According to r2SCAN+DMFT at 600 K, paramagnetic, with an assumed rate for phonons, KBa2CrNbReO9 (P3m1) (double counting: following, bands: r2scan, kelvin: 600) (remark: sensitive to the assumed scattering) has a thermoelectric power calculated within DMFT at 600 K of -30 μV K⁻¹.

At the r2SCAN+DMFT at 600 K with a fixed double counting, paramagnetic, with an assumed rate for phonons level, MnFeSi4 (Cmce) (double counting: fixed, bands: r2scan, kelvin: 600) (remark: sensitive to the assumed scattering) shows a thermoelectric power calculated within DMFT at 600 K of 80 μV K⁻¹.

At the r2SCAN+DMFT at 600 K with a fixed double counting, paramagnetic, with an assumed rate for phonons level, LiMn3Ge2Te6 (C2/m) (double counting: fixed, bands: r2scan, kelvin: 600) shows a thermoelectric power calculated within DMFT at 600 K of 41 μV K⁻¹.